Calculated properties

With r2SCAN, we obtain for the (10-10) surface of La2Pd4InAl (space group P-3m1) (11.7 Å film) (remark: doubtful) an electronic density of states near the Fermi level (within about 0.2 eV) of 0.554 states/eV per atom.

With PBEsol, we obtain for a (010) slab of lanthanum platinum silicide La$_2$PtSi$_2$ (space group C2/m, No. 12) (6.4 Å thick) an electronic density of states near the Fermi level (within about 0.2 eV) of 0.842 states/eV per atom.